Computed values

the aqueous cleavage of the Si-O bond of Si(OH)2-O in the ring Si(OH)2O(Si(OH)2O)2 (a cluster model of strained SiO2) by OH⁻ (3 additional explicit H₂O, etchant at 1 mol L⁻¹, associative reaction path) was studied in ωB97M-V/SMD//B3LYP-D4 (remark: this method missed its lab check), where its Gibbs energy of the reactant complex relative to the separated reactants (25 °C) equals -36.4 kJ/mol, its Gibbs energy of the first transition state relative to the separated reactants (Si-O forms and 2 H transfers, 25 °C) equals 20.9 kJ/mol, its Gibbs energy of the intermediate relative to the separated reactants (adduct, 25 °C) equals -17.4 kJ/mol, its Gibbs energy of the second transition state relative to the separated reactants (Si-O breaks, 25 °C) equals 8.1 kJ/mol and its Gibbs energy of the product complex relative to the separated reactants (25 °C) equals -28.4 kJ/mol.